formula, symmetry, theory, density of states within about 0.4 eV of the Fermi level [states/eV per atom]
CaHfSb₂, R3̄m, LDA, 0.258
Zr₃ZnIn₂, P4/mmm, LDA, 0.806